Simulation summary

With r²SCAN, we obtain for a neutral indium vacancy (VIn) in SnIn2Ag8 [P-1, no. 2] (33-atom simulation cell, with respect to the elemental phases) a formation energy of 0.74 eV.
Calculations on a neutral sulfur vacancy (VS) (site 2 of 6) in ordered SnS1.2Se0.8 [P3m1, no. 156] (45-atom simulation cell, with respect to the elemental phases) with r²SCAN (remark: doubtful: it includes the strain energy of another functional's geometry) yield a formation energy of 1.52 eV.
With r²SCAN, we obtain for neutral copper in an interstitial position (Cu_i) in GaCoLa3S7 [P63, no. 173] (24-atom simulation cell, with respect to the elemental phases) a formation energy of 0.33 eV.
With HSE06, we obtain for a neutral calcium vacancy (VCa) (11-fold site) in In4Ca9N [P-1, no. 2] (28-atom simulation cell, with respect to the elemental phases) (remark: doubtful: it includes the strain energy of another functional's geometry) a formation energy of 1.65 eV.
Calculations on a neutral Si vacancy (9-fold site) in Pt2NiSi4 [R-3m] (28-atom cell, from the pure elements) with rev-vdW-DF2 (remark: doubtful: it includes the strain energy of another functional's geometry) yield a formation energy of 1.73 eV.
Calculations on a neutral aluminum interstitial (Al_i) in AlRh4La2Ge3 [P-4m2, no. 115] (30-atom simulation cell, with respect to the elemental phases) with HSE06 (remark: doubtful: it includes the strain energy of another functional's geometry) yield a formation energy of 1.39 eV.
Calculations on a neutral Ti-on-P antisite in TiPt5P [P4/mmm] (28-atom cell, from the pure elements) with r²SCAN yield a formation energy of -0.65 eV.
With r²SCAN, we obtain for a neutral Au vacancy in Cs4AuCuAs2 [C2/m] (32-atom cell, from the pure elements) a formation energy of 1.72 eV.